Calculations on Al₂AuCo₂IrMn₂ in P4̄m2, no. 115 with GGA-PBEsol yield a density of states within about 0.4 eV of the Fermi level of 0.475 states/eV per atom, a spin polarisation near the Fermi level of 24.77 % and a largest spin moment on one atom of 3.260 μB.
With MS0, we obtain for Ru₇TiTa₄ in P3m1, no. 156 a density of states within about 0.4 eV of the Fermi level of 1.053 states/eV per atom.
With GGA-PBEsol, we obtain for a Bi(Te) center in Zn₂CdSTe₂ in C222, no. 21 (25% Bi) a density of states within about 0.4 eV of the Fermi level of 0.177 states/eV per atom.
With r2SCAN+D3(BJ), we obtain for Hf3TaS2Se6 in P2/m a density of states within about 0.4 eV of the Fermi level of 0.284 states/eV per atom, a shear modulus (Hill average) of 26.63 GPa, a Young's modulus (Hill average) of 64.39 GPa and a Poisson's ratio (Hill average) of 0.209.
With OFR2, we obtain for a neutral H interstitial in Zr7TiN8 in P4/mmm (32-atom cell) a density of states within about 0.4 eV of the Fermi level of 0.339 states/eV per atom.
With N12, we obtain for a neutral Ag-on-Pt antisite (site 3 of 5) in Pt12AgZn3 in P4/mmm (32-atom cell) a density of states within about 0.4 eV of the Fermi level of 0.777 states/eV per atom.
Calculations on a Pb(Pt) center in PtCoWTi in Pmmm, no. 47 (1 in 8) with r²SCAN yield a density of states within about 0.4 eV of the Fermi level of 0.803 states/eV per atom.
Calculations on Pt substituting for Pd (site 2 of 5) in Pd12AuBi3 in P4/mmm (1 in 24) with GGA-PBEsol yield a density of states within about 0.4 eV of the Fermi level of 0.543 states/eV per atom.
Calculations on HfTi2Sb in P21/m with rMS-RPBEl yield a density of states within about 0.4 eV of the Fermi level of 0.787 states/eV per atom.
With HSE, we obtain for a neutral Pd vacancy in SrPd2In in R-3m (32-atom cell) a density of states within about 0.4 eV of the Fermi level of 0.412 states/eV per atom.
Calculations on Fe₃Te₈ in R3̄, no. 148 with r²SCAN yield a density of states within about 0.4 eV of the Fermi level of 0.415 states/eV per atom, a spin polarisation near the Fermi level of -1.24 % and a largest spin moment on one atom of 1.812 μB.
Calculations on RuLaCa₂Sr in P4/mmm, no. 123 with HSE yield a density of states within about 0.4 eV of the Fermi level of 0.735 states/eV per atom.
Calculations on a Sn(Ga) center in GaB₄P₅ in R3m, no. 160 (1 in 4) with r2SCAN+SOC yield a density of states within about 0.4 eV of the Fermi level of 0.136 states/eV per atom.
With vdW-DF2, we obtain for Ag5Cu3 in R-3m a density of states within about 0.4 eV of the Fermi level of 0.284 states/eV per atom.
With optB88-vdW, we obtain for a Ti(W) center in Al₁₂W in Im3̄, no. 204 (1 in 4) a density of states within about 0.4 eV of the Fermi level of 0.406 states/eV per atom.
Calculations on CaLa2Zn in P4/mmm with vdW-DF3-opt2 yield a density of states within about 0.4 eV of the Fermi level of 1.280 states/eV per atom.
With optB88-vdW, we obtain for a Cr(Ta) center (site 1 of 2) in 6R-tantalum(IV) selenide in R3m, no. 160 (1 in 8) (remark: doubtful: the cells may differ in a second way, such as a distortion that only some of them made, so their differences needn't come from the stated change) a density of states within about 0.4 eV of the Fermi level of 0.505 states/eV per atom.
Calculations on a Sc(Sb) center in rhombohedral elemental antimony (1.85% Sc) with HSE (remark: doubtful: the k-mesh, or the interpolation on it, may be too coarse) yield a density of states within about 0.4 eV of the Fermi level of 0.123 states/eV per atom.
With HSE, we obtain for RuTiSi in Pnma, no. 62 a density of states within about 0.4 eV of the Fermi level of 0.187 states/eV per atom.
With r2SCAN+SOC, we obtain for Y4InS2 in P21/m a density of states within about 0.4 eV of the Fermi level of 0.585 states/eV per atom.
With BLYP, we obtain for a C(N) center in AlSc₂N in P6₃/mmc, no. 194 (25% C) a density of states within about 0.4 eV of the Fermi level of 0.576 states/eV per atom.
With HSE, we obtain for InZr₃C in Pm3̄m, no. 221 a density of states within about 0.4 eV of the Fermi level of 0.402 states/eV per atom.
Calculations on an Au(Cu) center in CuAgMg in P4/nmm, no. 129 (1 in 8) with DFT-LDA yield a density of states within about 0.4 eV of the Fermi level of 0.307 states/eV per atom.
Calculations on Hf substituting for Sc in Y5Sc4In4 in P-1 (1 in 8) with optB88-vdW yield a density of states within about 0.4 eV of the Fermi level of 1.106 states/eV per atom.